Simulation summary

compound, case, functional, remark, stable charge from the valence band maximum to the conduction band minimum of In0.5Ga0.5As [e]
substitutional As on the Al site near the interface of Al2O3 on cation-terminated In0.5Ga0.5As(001), "2.1 Å into the amorphous Al2O3 from interface 1, the upper cation-terminated (001) face of In0.5Ga0.5As against Al2O3, at a site bonded to 6 O", r²SCAN, one site in one model; shallow levels aren't counted; includes a wider rearrangement of the stack, 0.00